amorphous B-Si-H (15 at.% Si and 5 at.% H, balance B, ρ = 1.850 g/cm³)
functional: r2SCAN+rVV10
remark: a learned potential made the glass
Young's modulus: 142 GPa
mean coordination: 5.48
mean bond length: 1.864 Å
formation energy: 0.298 eV/atom
pressure: -4.7 GPa

amorphous B80H20 at 1.748 g/cm³
functional: r2SCAN+rVV10
remark: a learned potential made the glass
Young's modulus: 160 GPa
mean coordination: 6.00
mean bond length: 1.790 Å
formation energy: 0.149 eV/atom
pressure: -2.0 GPa

amorphous C-H (11 at.% H, balance C, ρ = 2.310 g/cm³)
functional: r2SCAN+rVV10
remark: a learned potential made the glass
Young's modulus: 295 GPa
mean coordination: 3.22
mean bond length: 1.453 Å
formation energy: 0.485 eV/atom
pressure: 2.7 GPa

amorphous Si-N-H-C (22 at.% N, 8 at.% H and 7 at.% C, balance Si, ρ = 2.537 g/cm³)
functional: r2SCAN+rVV10
remark: a learned potential made the glass
Young's modulus: 158 GPa
mean bond length: 2.051 Å
formation energy: -0.234 eV/atom
pressure: -0.69 GPa

amorphous Si-C-H (33 at.% C and 14 at.% H, balance Si, ρ = 1.983 g/cm³)
functional: r2SCAN+rVV10
remark: a learned potential made the glass
Young's modulus: 94.7 GPa
mean bond length: 2.002 Å
formation energy: 0.245 eV/atom
pressure: -3.5 GPa

amorphous B68Si32 at 2.507 g/cm³
functional: r2SCAN+rVV10
remark: a learned potential made the glass
Young's modulus: 229 GPa
mean coordination: 5.33
mean bond length: 1.942 Å
formation energy: 0.277 eV/atom
pressure: -0.60 GPa

amorphous Si0.11C0.62O0.1H0.17 (ρ = 2.124 g/cm³)
functional: r2SCAN+rVV10
remark: a learned potential made the glass
Young's modulus: 145 GPa
mean coordination: 3.15
mean bond length: 1.552 Å
formation energy: -0.144 eV/atom
pressure: 1.4 GPa

amorphous Si73H27 at 2.090 g/cm³
functional: r2SCAN+rVV10
remark: a learned potential made the glass
Young's modulus: 81.8 GPa
mean coordination: 3.98
mean bond length: 2.342 Å
formation energy: 0.212 eV/atom
pressure: 1.7 GPa

amorphous Si–C–N (78 at.% Si, 11 at.% C and 11 at.% N, ρ = 2.320 g/cm³)
functional: r2SCAN+rVV10
remark: a learned potential made the glass
Young's modulus: 126 GPa
mean bond length: 2.181 Å
formation energy: 0.103 eV/atom
pressure: -4.1 GPa

amorphous Si-H (12 at.% H, balance Si, ρ = 2.099 g/cm³)
functional: r2SCAN+rVV10
remark: a learned potential made the glass
Young's modulus: 94.2 GPa
mean coordination: 3.98
mean bond length: 2.366 Å
formation energy: 0.246 eV/atom
pressure: -1.0 GPa

amorphous Si0.53N0.39O0.08 (ρ = 2.537 g/cm³)
functional: r2SCAN+rVV10
remark: a learned potential made the glass
Young's modulus: 160 GPa
mean bond length: 1.891 Å
formation energy: -0.945 eV/atom
pressure: -5.7 GPa

amorphous C75Si19N6 at 2.153 g/cm³
functional: r2SCAN+rVV10
remark: a learned potential made the glass
Young's modulus: 183 GPa
mean coordination: 3.23
mean bond length: 1.641 Å
formation energy: 0.431 eV/atom
pressure: -3.8 GPa

amorphous As0.42Te0.58
functional: r2SCAN+rVV10
remark: a learned potential made the glass
Young's modulus: 19.6 GPa
mean coordination: 2.51
formation energy: 0.118 eV/atom

amorphous Si (ρ = 2.308 g/cm³)
functional: r2SCAN+rVV10
remark: a learned potential made the glass
Young's modulus: 123 GPa
mean coordination: 4.01
mean bond length: 2.357 Å
formation energy: 0.243 eV/atom
pressure: 0.12 GPa

amorphous C66H26Si8 at 2.274 g/cm³
functional: r2SCAN+rVV10
remark: a learned potential made the glass
Young's modulus: 200 GPa
mean coordination: 3.45
mean bond length: 1.577 Å
formation energy: 0.327 eV/atom
pressure: 8.0 GPa

amorphous C63Si37 at 2.605 g/cm³
functional: r2SCAN+rVV10
remark: a learned potential made the glass
Young's modulus: 243 GPa
mean bond length: 1.814 Å
formation energy: 0.409 eV/atom
pressure: -4.0 GPa

amorphous Si0.1C0.69O0.07H0.14 (ρ = 2.420 g/cm³)
functional: r2SCAN+rVV10
remark: a learned potential made the glass
Young's modulus: 227 GPa
mean coordination: 3.25
mean bond length: 1.549 Å
formation energy: 0.0626 eV/atom
pressure: 5.1 GPa

amorphous Si-H (33 at.% H, balance Si, ρ = 1.836 g/cm³)
functional: r2SCAN+rVV10
remark: a learned potential made the glass
Young's modulus: 57.8 GPa
mean coordination: 3.99
mean bond length: 2.356 Å
formation energy: 0.184 eV/atom
pressure: -0.27 GPa

amorphous silicon-boron (50 at.% Si and 50 at.% B, ρ = 2.437 g/cm³)
functional: r2SCAN+rVV10
remark: a learned potential made the glass
Young's modulus: 173 GPa
mean coordination: 4.84
mean bond length: 2.041 Å
formation energy: 0.284 eV/atom
pressure: -1.8 GPa

amorphous Si-H-N (31 at.% H and 25 at.% N, balance Si, ρ = 2.262 g/cm³)
functional: r2SCAN+rVV10
remark: a learned potential made the glass
Young's modulus: 105 GPa
mean bond length: 1.940 Å
formation energy: -0.388 eV/atom
pressure: 2.3 GPa

amorphous Si-H (43 at.% H, balance Si, ρ = 1.873 g/cm³)
functional: r2SCAN+rVV10
remark: a learned potential made the glass
Young's modulus: 54.8 GPa
mean coordination: 4.00
mean bond length: 2.334 Å
formation energy: 0.174 eV/atom
pressure: 2.2 GPa

amorphous Si–N (72 at.% Si and 28 at.% N, ρ = 2.583 g/cm³)
functional: r2SCAN+rVV10
remark: a learned potential made the glass
Young's modulus: 155 GPa
mean coordination: 3.72
mean bond length: 2.082 Å
formation energy: -0.317 eV/atom
pressure: 0.51 GPa

amorphous Si-H-N (39 at.% H and 17 at.% N, balance Si, ρ = 2.139 g/cm³)
functional: r2SCAN+rVV10
remark: a learned potential made the glass
Young's modulus: 82.7 GPa
mean bond length: 2.020 Å
formation energy: -0.213 eV/atom
pressure: 3.9 GPa

amorphous Si0.6O0.07H0.33 (ρ = 2.113 g/cm³)
functional: r2SCAN+rVV10
remark: a learned potential made the glass
Young's modulus: 71.2 GPa
mean coordination: 3.78
mean bond length: 2.241 Å
formation energy: -0.102 eV/atom
pressure: 4.1 GPa